Calculated properties

amorphous InGaZnO4 of low density (4.75 g/cm³), In atom (bonded to 5 O; 2.84 Å from the defect) at an O vacancy (charge +2; the missing O was bonded to 2 In and 1 Ga; nearest metals Ga at 2.0 Å, In at 2.4 Å, Zn at 2.8 Å, Ga at 2.8 Å and In at 2.8 Å)
functional: HSE06 on r²SCAN geometries
remark: such values missed their lab check, which had only other elements; a learned potential made the glass; includes a lasting rearrangement of the glass
¹¹⁵In quadrupole coupling C_Q (eQV_zz/h): 380 MHz